Computed values

[PBEsol] clean monoclinic HfO2(-111) surface, band of the Hf-O stretch of O bonded to Hf and Mo (mixed with the Mo-Cl stretch of Cl bonded to Mo; one mode per cell) at the reacting site after the step MoCl5 → MoCl4* + Cl*, lateral cell size 1.3 nm² (remark: not checked against measurements; the product may have lower forms): out-of-plane IR intensity per cell = 2.5 km/mol
[r2SCAN+rVV10] amorphous InGaZnO4 surface with 6.9 OH groups per nm², band of the Si-H stretch of SiH2 bonded to N and O (the higher in wavenumber of 2 such; one mode per cell) at the reacting site before the step O-H* + O-SiH2(NHtBu)* → (O)2SiH2* + tBuNH2 (earlier: SiH2(NHtBu)2 binds at O-H and loses NHtBu as tBuNH2), lateral cell size 1.2 nm² (remark: not checked against measurements; one small patch, and a learned potential made the glass): out-of-plane IR intensity per cell = 31 km/mol
[r2SCAN+rVV10] (101)-oriented alpha-cristobalite SiO2 with 4.9 Q3 Si-OH surface sites per nm², band of the antisymmetric Si-O stretch of O bonded to two Si (one mode per cell) at the reacting site before the step O-SiMe3* + SiH(NMe2)3 → O-SiH(NMe2)2* + SiMe3(NMe2) (earlier: SiMe3(NMe2) binds at O-H and loses NMe2 as HNMe2), lateral cell size 1.6 nm² (remark: not checked against measurements): out-of-plane IR intensity per cell = 310 km/mol
[rev-vdW-DF2] clean 2×1-reconstructed Si(001) surface, band of the scissor of BH2 bonded to two Ge (one mode per cell) at the reacting site after the step BH3(g) → BH2* + H* (at the two atoms of one dimer (bare Ge and bare Ge)), lateral cell size 2.4 nm² (remark: not checked against measurements; the product may have lower forms): out-of-plane IR intensity per cell = 9.9 km/mol
[PBEsol] clean Cu(110), band of the symmetric Cu-Cl stretch of Cl bonded to two Cu (one mode per cell) at the reacting site after the step MoO2Cl2 → MoO2Cl* + Cl*, lateral cell size 1.1 nm² (remark: not checked against measurements; the product may have lower forms): out-of-plane IR intensity per cell = 3.5 km/mol
[r2SCAN+rVV10] bare Mo(110), band of the Mo-O stretch of O bonded to C and three Mo (the higher in wavenumber of 2 such; one mode per cell) at the reacting site before the step OMe* → O* + CH3* (earlier: OMe is adsorbed alone), 1.1 nm² cell (remark: not checked against measurements): out-of-plane IR intensity per cell = 0.0 km/mol
[PBEsol] hydroxyl-terminated α-Al2O3(0001) (15.3 μ-OH/nm²), band of the bend of OH bonded to two Al and Ru (the 2nd highest in wavenumber of 3 such; one mode per cell) at the reacting site after the step O-H* + Ru(EtCp)2 → O-Ru(EtCp)* + EtCpH, lateral cell size 1.4 nm² (remark: not checked against measurements; the product may have lower forms; rough, from few k-points): IIR per cell (in-plane, x + y) = 82 km/mol
[r2SCAN+rVV10] (10-10)-oriented β-Si3N4 with 4.5 NH2 and 4.5 NH surface species per nm², band of the umbrella of CH3 bonded to Si (3 modes per cell) at the reacting site after the step N-H* + SiMe3(NMe2) → N-SiMe3* + HNMe2, lateral cell size 1.3 nm² (remark: not checked against measurements; the product may have lower forms): out-of-plane IR intensity per cell = 36 km/mol